Simulation summary

- Zr4Sc (Imma): r2SCAN shortest Zr–Zr bond length 2.86 angstrom, shortest Sc–Zr bond length 3.16 angstrom